Simulation summary

| Compound | Space group | System | Functional | Remark | Result | expt. |
|---|---|---|---|---|---|---|
| CdS | P6222 | - | r2SCAN | - | E_f -0.72 eV per atom | CdS (P63mc): formation enthalpy = -144 kJ/mol (298 K) |
| cubic double perovskite Ba2MgWO6 | - | - | r2SCAN+U, scaled to measurement | - | Mn²⁺ emission energy (r2SCAN+U) 1.56 eV | - |
| HfV3O9 | P21/c | - | r2SCAN+U | - | shear modulus 45 GPa; Young modulus 108 GPa | - |
| Zr3WN6 | Cmc21 | - | G0W0 with spin-orbit coupling | - | computed energy band gap 2.56 eV | - |
| MnSi8As7S8 | P1 | - | r2SCAN+rVV10 | the magnetic order is undecided | maximum local magnetic moment 3.96 μB; μ_0M_s 0.09 T; energy of the lowest non-ferromagnetic order relative to the ferromagnetic state -1 meV per magnetic atom | - |
| cubic Ag3PO4(110) surface | - | - | r2SCAN | may be polar | surface energy γ 0.65 J/m2 | - |
| InGaO2 | R32 | (10-17) surface | r2SCAN+rVV10 | - | surface energy γ 0.81 J/m2 | - |
| PrNi5Sn(0001) surface | P63/mmc | - | r2SCAN | - | surface energy γ 1.55 J/m2 | - |
| K5CuSb2 | R-3m | - | HSE06 | - | computed minimum direct band gap 1.66 eV | - |
| Mn2RuGe | F-43m | - | r2SCAN | - | E_f -0.22 eV per atom | - |
| Fe11Ti5O24 | P1 | - | HSE06 | the magnetic order is undecided | net magnetic moment μ 0.30 μB per atom | - |
| ZnTa2O6 | Imm2 | - | HSE06 | - | computed energy band gap 4.48 eV | ZnTa2O6 (Pbcn): band gap = 4.36 eV |
| Fe3Ir2(110) surface | C2/m | - | r2SCAN | - | surface energy γ 2.57 J/m2 | - |
| Y4PtCu3 | Pmm2 | - | r2SCAN | - | K0 79 GPa | - |
| Y3ScO6 | Ia-3 | - | r2SCAN+rVV10 | - | ρ 4.82 g/cc; E_compound − E_competing phases 29 meV atom⁻¹; cohesion energy 7.33 eV per atom | - |
| ErPt | Pnma | - | r2SCAN | - | shear modulus 38 GPa; Young modulus 103 GPa | - |
| SnV4O12 | C2/c | - | r2SCAN | - | mean atomic volume 12.1 A^3/atom | - |
| Sc2SiO5 | C2/c | elements: metals | r2SCAN | - | formation energy E_f of the most favorable swap defect between two different elements 3.06 eV | - |
| Fe3Ni4(110) surface | I4/mmm | - | r2SCAN | - | surface energy γ 2.15 J/m2 | - |
| La3Co2Ga3 | Cmcm | - | r2SCAN | - | K0 54 GPa | - |
| Cs2ZrO3 | Cmcm | - | HSE06 | - | computed energy band gap 5.40 eV | - |
| Heusler Co2MnSn | - | - | r2SCAN | - | rms Fermi velocity 5.98 10⁵ m/s; plasma frequency along the a axis 5.20 eV; b-axis plasma energy ħω_p 5.20 eV; plasma frequency ωp along c 5.20 eV | - |
| ScCu2Si2 | I4/mmm | - | r2SCAN | - | K0 132 GPa | - |
| Cs3TlBi2 | Ibam | - | r2SCAN+rVV10 | - | mean atomic volume 49.0 A^3/atom | - |